[r2SCAN] CoCuO5SrY (P4mm, tetragonal): net magnetization = 0.0 μB/atom